Computed values

Crystal & Symmetry & System & Functional & Result \\
\hline
AgScAs$_2$ & P4/nmm & - & OFR2 & density of states within about 0.2 eV of the Fermi energy 0.306 states/eV per atom \\
Al$_3$Au$_2$Ba & C2/m & (110) surface, 4.2 Å thick film & PET-OMat-S (machine-learned potential) & E$_{surf}$ 0.71 J/m² \\
Ga$_4$Ag$_6$Ca & P-6m2 & Ge$_{\mathrm{Ga}}$ (9-fold site), 1 of 12 replaced & PET-OMat-S (machine-learned potential) & ΔE$_{sub}$ 0.36 eV \\
Ga3AlP3As & Pm & - & rMS-RPBEl & mean atomic volume 21.4 Å³ per atom \\